Simulation summary

Formula & Symmetry & System & Method & Result \\
\hline
YZr$_{5}$N$_{6}$ & P$\bar{3}$m1 & - & r2SCAN & magnetization M 0.00 μB/atom \\
Y$_{4}$Ni$_{3}$C$_{5}$ & C2/m & (001)-oriented surface, without spin polarization & r2SCAN & specific surface energy 1.54 J/m^2 \\
Magnéli phase V$_{7}$O$_{13}$ & - & - & HSE06 & computed smallest valence-to-conduction band separation at the same k-point 1.45 eV; density 4.66 g/cm3; decomposition energy (negative if stable) 20 meV/atom \\
Zr$_{2}$ReIn & P4/mmm & - & r2SCAN & elastic shear modulus 66 GPa; Young's modulus (Y) 170 GPa \\
SrFe$_{2}$O$_{4}$ & P2$_{1}$/c & - & r2SCAN+U & magnetization M 0.00 μB/atom \\
PdAuO$_{2}$ & C2/m & - & r2SCAN+rVV10 & magnetization M 0.00 μB/atom \\
Li$_{6}$MgI$_{8}$ & Fm$\bar{3}$m & (210)-oriented surface & r2SCAN & specific surface energy 0.18 J/m^2 \\
CsCd$_{4}$As$_{3}$ & P4/mmm & - & HSE06 & computed smallest valence-to-conduction band separation at the same k-point 0.82 eV; density 5.90 g/cm3; decomposition energy (negative if stable) -16 meV/atom \\